| formula | symmetry | method | result |
|---|---|---|---|
| La3IrGa3Ge2 | P-62m | DFT-r2SCAN | imaginary part of the interband dielectric function at 3 eV 21; imaginary part of the interband dielectric function at 5 eV 7.9 |
| Ag2Al3 | R-3m | DFT-r2SCAN | imaginary part of the interband dielectric function at 3 eV 13; imaginary part of the interband dielectric function at 5 eV 2.8 |
| GaRu4V3 | Pmmm, #47 | DFT-r2SCAN | imaginary part of the interband dielectric function at 3 eV 32; imaginary part of the interband dielectric function at 5 eV 12 |
| NbTiSr2O6 | P4/mmm, #123 | r²SCAN+U | imaginary part of the interband dielectric function at 3 eV 0.11; imaginary part of the interband dielectric function at 5 eV 4.2 |
| Sc6Ge2SeS3 | C2/m, #12 | DFT-r2SCAN | imaginary part of the interband dielectric function at 3 eV 8.4; imaginary part of the interband dielectric function at 5 eV 6.9 |
| Ba3Pt8Ag | R3m | DFT-r2SCAN | imaginary part of the interband dielectric function at 0.5 eV 38; imaginary part of the interband dielectric function at 0.75 eV 29; imaginary part of the interband dielectric function at 1 eV 19; imaginary part of the interband dielectric function at 1.25 eV 18; imaginary part of the interband dielectric function at 1.5 eV 21; imaginary part of the interband dielectric function at 2 eV 25 |
| Al5Zn12Sr2 | R-3m, #166 | DFT-r2SCAN | imaginary part of the interband dielectric function at 0.5 eV 98; imaginary part of the interband dielectric function at 0.75 eV 58; imaginary part of the interband dielectric function at 1 eV 63; imaginary part of the interband dielectric function at 1.25 eV 58; imaginary part of the interband dielectric function at 1.5 eV 59; imaginary part of the interband dielectric function at 2 eV 40 |
| PdY5S4 | C2/m, #12 | DFT-r2SCAN | imaginary part of the interband dielectric function at 0.5 eV 56; imaginary part of the interband dielectric function at 0.75 eV 33; imaginary part of the interband dielectric function at 1 eV 36; imaginary part of the interband dielectric function at 1.25 eV 22; imaginary part of the interband dielectric function at 1.5 eV 14; imaginary part of the interband dielectric function at 2 eV 8.0 |
| Ba2AgZn3Bi4 | P-4m2 | r²SCAN+rVV10 | imaginary part of the interband dielectric function at 3 eV 16; imaginary part of the interband dielectric function at 5 eV 5.9 |
| Sc7SiS5 | Cmcm, #63 | DFT-r2SCAN | imaginary part of the interband dielectric function at 0.5 eV 77; imaginary part of the interband dielectric function at 0.75 eV 38; imaginary part of the interband dielectric function at 1 eV 24; imaginary part of the interband dielectric function at 1.25 eV 18; imaginary part of the interband dielectric function at 1.5 eV 15; imaginary part of the interband dielectric function at 2 eV 7.0 |
| Nb2S | P4/nmm, #129 | r²SCAN+rVV10 | imaginary part of the interband dielectric function at 0.5 eV 67; imaginary part of the interband dielectric function at 0.75 eV 52; imaginary part of the interband dielectric function at 1 eV 48; imaginary part of the interband dielectric function at 1.25 eV 35; imaginary part of the interband dielectric function at 1.5 eV 29; imaginary part of the interband dielectric function at 2 eV 20 |
| Ba6SeS3Br2 | C2/m, #12 | r²SCAN+rVV10 | imaginary part of the interband dielectric function at 3 eV 0.15; imaginary part of the interband dielectric function at 5 eV 2.8 |